{"formula": "interstitial Ga near a-SiO2 on a-InGaZnO4, model 2", "case": "2.3 Å deep in the amorphous SiO2 measured from interface #2, number of O bonds 4 for charge +3 e and 1 for charge +1 e", "xc": "HSE06", "remark": "one site in one model; one charge is only metastable; not converged with the cell's size; its depth differs with its charge; this method missed its lab check; includes rebonding", "Franck–Condon (vertical) transition level from charge +2 to +3, above Ev of a-InGaZnO4 [eV]": 0.28, "reorganization energy in the final charge state, q = +2 → +3 [eV]": 2.55, "ΔQ = (Σ mi ΔR_i²)^½ between charge states +3 and +2 [amu^½ Å]": 16.8}